Computed values

Q: What does r2SCAN give for W segregated at the Σ5 (210)[001] symmetric tilt grain boundary in bcc Mo (lowest-energy site, one solute atom per 0.89 nm²)?
A: The shortest W-Mo distance from the solute is 2.71 Å, the Bader charge of the W solute is -0.14 e and the Voronoi volume of the W solute is 16.0 Å³.